- bare W(110), surface W atom (bonded to 10 W, and to O of the adsorbate; 0.1 Å above the adsorbate-free surface's top heavy atom; one of 2 alike) beside intact adsorbed acetylacetone (enol), coverage 0.88 per nm²: r²SCAN+rVV10 shortest W-W bond distance 2.72 angstrom, maximum W–W bond length 3.26 angstrom, W–O bond length to the adsorbate 2.19 angstrom